We ran PBEsol on HSE06 geometries on Ta on Hf's site in HfO2 in Pca21 (charge -1, spin 1, about C1 symmetry, nucleus: Ta with 7 O at 2.12 to 2.31 Å, part of the defect and with the most spin) (remark: the electron may be partly the host's own) and found that its net spin on the atom (in its Voronoi cell) is 1.127 electrons.